Formula	Case	Theory	Remark	Apparent activation energy relative to the separated reactants [eV]	ETS − EIS, with the adsorbed state as initial state (IS) [eV]	ETS(inhibited) − ETS(uninhibited), each at its best site [eV]	ΔE_rxn (separated reactants → adsorbed products) [eV]
methylated a-SiO2 representing SiOCH, with surface densities of 2.8 nm⁻² for Si-CH3 and 1.4 nm⁻² for OH	reaction O-H* + Ru(tmm)(CO)3 → O-Ru(CO)3(tmm·H)* (Ru(tmm)(CO)3 = tricarbonyl(trimethylenemethane)ruthenium) at a full inhibitor layer of pivalic acid (bound by tBuCOOH + OH* → C5H9O2* + H2O; 0.7 per nm²), 1.45 nm² supercell	optB88-vdW//r2SCAN+rVV10	not checked against measurements; one patch of a glass that a learned potential made; the slab may have a lower form	0.65	1.40	0.42	-0.39